perovskite BaZrS3 (Pnma)
functional: r2SCAN+rVV10
Zr quadrupolar coupling magnitude: 2.76 MHz
highest Zr NQR frequency: 0.807 MHz

Na₂CaP₄O₁₂ (P4/nbm)
functional: r2SCAN
Ca quadrupolar coupling magnitude: 0.515 MHz
highest Ca NQR frequency: 0.110 MHz
electric field gradient Vzz at P: -8.22 ×10²¹ V/m²
electric field gradient asymmetry η at the phosphorus nucleus: 0.60

LiSr₄Si₄N₈F (P4nc)
functional: r2SCAN
Sr quadrupolar coupling magnitude: 64.5 MHz
highest Sr NQR frequency: 10.5 MHz
electric field gradient Vzz at Si: 1.23 ×10²¹ V/m²
electric field gradient asymmetry η at the silicon nucleus: 0.91
electric field gradient Vzz at F: -1.56 ×10²¹ V/m²
electric field gradient asymmetry η at the fluorine nucleus: 0.00

Sr₅Ge₂As (I4/mcm)
functional: r2SCAN
As quadrupolar coupling magnitude: 21.8 MHz
highest As NQR frequency: 10.9 MHz

barium strontium plutonium oxide (Ba₂SrPuO₆) (P2₁/c)
functional: r2SCAN+U
Sr quadrupolar coupling magnitude: 11.5 MHz
highest Sr NQR frequency: 1.89 MHz

Ni2TaIn (P4/mmm)
functional: r2SCAN
Ta quadrupolar coupling magnitude: 1037 MHz
highest Ta NQR frequency: 222 MHz
electric field gradient Vzz at In: -15.3 ×10²¹ V/m²
electric field gradient asymmetry η at the indium nucleus: 0.00
In quadrupolar coupling magnitude: 285 MHz
highest In NQR frequency: 47.5 MHz

hafnium cobalt phosphide (HfCoP) (Pnma)
functional: r2SCAN
Co quadrupolar coupling magnitude: 19.7 MHz
highest Co NQR frequency: 4.19 MHz
electric field gradient Vzz at P: 3.09 ×10²¹ V/m²
electric field gradient asymmetry η at the phosphorus nucleus: 0.00

CaNb₂O₃(PO₄)₂ (C2/c)
functional: r2SCAN
Nb quadrupolar coupling magnitude: 35.7 MHz
highest Nb NQR frequency: 5.74 MHz
electric field gradient Vzz at P: -2.26 ×10²¹ V/m²
electric field gradient asymmetry η at the phosphorus nucleus: 0.56

holmium nickel arsenide (HoNi₄As₂) (P4₂/mnm)
functional: r2SCAN
As quadrupolar coupling magnitude: 50.5 MHz
highest As NQR frequency: 27.4 MHz

Zr-Ru-Ir-Ga compound Zr₃Ru₂IrGa₃ (P6̄2m)
functional: r2SCAN
Ru quadrupolar coupling magnitude: 118 MHz
highest Ru NQR frequency: 35.5 MHz
electric field gradient Vzz at Ga: 3.44 ×10²¹ V/m²
electric field gradient asymmetry η at the gallium nucleus: 0.38
Ga quadrupolar coupling magnitude: 14.2 MHz
highest Ga NQR frequency: 7.28 MHz

La2CoGeN (P21/m)
functional: r2SCAN
Ge quadrupolar coupling magnitude: 4.89 MHz
highest Ge NQR frequency: 0.794 MHz
electric field gradient Vzz at N: -1.27 ×10²¹ V/m²
electric field gradient asymmetry η at the nitrogen nucleus: 0.40
N quadrupolar coupling magnitude: 0.630 MHz
highest N NQR frequency: 0.535 MHz

Zr2Ni2GaBi (I-42d)
functional: r2SCAN
Ni quadrupolar coupling magnitude: 16.2 MHz
highest Ni NQR frequency: 9.24 MHz
electric field gradient Vzz at Ga: -1.68 ×10²¹ V/m²
electric field gradient asymmetry η at the gallium nucleus: 0.00
Ga quadrupolar coupling magnitude: 6.96 MHz
highest Ga NQR frequency: 3.48 MHz

Sr-Ir-In-Sn compound SrIr₂InSn (P4/nmm)
functional: r2SCAN
In quadrupolar coupling magnitude: 28.9 MHz
highest In NQR frequency: 4.81 MHz
electric field gradient Vzz at Sn: -8.20 ×10²¹ V/m²
electric field gradient asymmetry η at the tin nucleus: 0.00

MgAg14Sb (Amm2)
functional: r2SCAN
Sb quadrupolar coupling magnitude: 138 MHz
highest Sb NQR frequency: 40.7 MHz

lanthanum gold indium germanide (La₃AuIn₃Ge₂) (P6̄2m)
functional: r2SCAN
In quadrupolar coupling magnitude: 122 MHz
highest In NQR frequency: 19.7 MHz
electric field gradient Vzz at Ge: -14.4 ×10²¹ V/m²
electric field gradient asymmetry η at the germanium nucleus: 0.00
Ge quadrupolar coupling magnitude: 68.4 MHz
highest Ge NQR frequency: 11.4 MHz

ScGa (Cmmm)
functional: r2SCAN
Ga quadrupolar coupling magnitude: 23.7 MHz
highest Ga NQR frequency: 13.0 MHz

Sr-Ca-Zn-Bi compound SrCaZnBi₂ (Cmc2₁)
functional: r2SCAN+rVV10
Ca quadrupolar coupling magnitude: 0.983 MHz
highest Ca NQR frequency: 0.211 MHz
electric field gradient Vzz at Zn: 1.91 ×10²¹ V/m²
electric field gradient asymmetry η at the zinc nucleus: 0.49
Zn quadrupolar coupling magnitude: 5.64 MHz
highest Zn NQR frequency: 1.62 MHz

BaSrCa2 (Cmcm)
functional: r2SCAN
Sr quadrupolar coupling magnitude: 6.48 MHz
highest Sr NQR frequency: 1.08 MHz
electric field gradient Vzz at Ca: -0.53 ×10²¹ V/m²
electric field gradient asymmetry η at the calcium nucleus: 0.27
Ca quadrupolar coupling magnitude: 0.521 MHz
highest Ca NQR frequency: 0.111 MHz

Ta6VPd (I4/mmm)
functional: r2SCAN
Pd quadrupolar coupling magnitude: 22.5 MHz
highest Pd NQR frequency: 6.76 MHz

Sr-Zn-Sn compound SrZnSn (P6₃/mmc)
functional: r2SCAN
Zn quadrupolar coupling magnitude: 29.4 MHz
highest Zn NQR frequency: 8.83 MHz
electric field gradient Vzz at Sn: -4.36 ×10²¹ V/m²
electric field gradient asymmetry η at the tin nucleus: 0.00

cobalt titanium oxide (Co₃TiO₈) (P6₃mc)
functional: r2SCAN+U
Ti quadrupolar coupling magnitude: 13.7 MHz
highest Ti NQR frequency: 2.93 MHz

calcium silver gallium germanide (Ca₂Ag₃GaGe₄) (P4̄m2)
functional: r2SCAN
Ga quadrupolar coupling magnitude: 13.1 MHz
highest Ga NQR frequency: 6.56 MHz

calcium zinc aluminum silicide (CaZn₂AlSi) (Imm2)
functional: r2SCAN
Al quadrupolar coupling magnitude: 6.19 MHz
highest Al NQR frequency: 1.83 MHz
electric field gradient Vzz at Si: 0.60 ×10²¹ V/m²
electric field gradient asymmetry η at the silicon nucleus: 0.34

LaCo2BP (I4mm)
functional: r2SCAN
Co quadrupolar coupling magnitude: 29.7 MHz
highest Co NQR frequency: 6.12 MHz
electric field gradient Vzz at B: 1.37 ×10²¹ V/m²
electric field gradient asymmetry η at the boron nucleus: 0.00
B quadrupolar coupling magnitude: 1.34 MHz
highest B NQR frequency: 0.670 MHz

LiSbS₂ (R3̄)
functional: r2SCAN
Sb quadrupolar coupling magnitude: 350 MHz
highest Sb NQR frequency: 102 MHz

TiVCu (P4/nmm)
functional: r2SCAN
V quadrupolar coupling magnitude: 2.41 MHz
highest V NQR frequency: 0.513 MHz
electric field gradient Vzz at Cu: -0.82 ×10²¹ V/m²
electric field gradient asymmetry η at the copper nucleus: 0.34
Cu quadrupolar coupling magnitude: 4.37 MHz
highest Cu NQR frequency: 2.23 MHz

Sr4BiNTe (I4mm)
functional: r2SCAN+rVV10
N quadrupolar coupling magnitude: 0.996 MHz
highest N NQR frequency: 0.747 MHz
electric field gradient Vzz at Te: -6.49 ×10²¹ V/m²
electric field gradient asymmetry η at the tellurium nucleus: 0.00

AsSe₆IF₆ (P2/c)
functional: r2SCAN+rVV10
I quadrupolar coupling magnitude: 2367 MHz
highest I NQR frequency: 710 MHz

Au2ZnAl (C2/m)
functional: r2SCAN
Al quadrupolar coupling magnitude: 0.973 MHz
highest Al NQR frequency: 0.258 MHz

Pu4Sb2AsN2 (C2/m)
functional: r2SCAN
As quadrupolar coupling magnitude: 114 MHz
highest As NQR frequency: 57.2 MHz
electric field gradient Vzz at N: -0.36 ×10²¹ V/m²
electric field gradient asymmetry η at the nitrogen nucleus: 0.37
N quadrupolar coupling magnitude: 0.178 MHz
highest N NQR frequency: 0.151 MHz

NbMoB2 (Pmc21)
functional: r2SCAN
Mo quadrupolar coupling magnitude: 1.12 MHz
highest Mo NQR frequency: 0.328 MHz

Sc-Ni-Pt-Zn compound Sc₂NiPt₂Zn (Ibam)
functional: r2SCAN
Ni quadrupolar coupling magnitude: 3.54 MHz
highest Ni NQR frequency: 1.92 MHz
electric field gradient Vzz at Zn: 2.55 ×10²¹ V/m²
electric field gradient asymmetry η at the zinc nucleus: 0.40
Zn quadrupolar coupling magnitude: 7.52 MHz
highest Zn NQR frequency: 2.19 MHz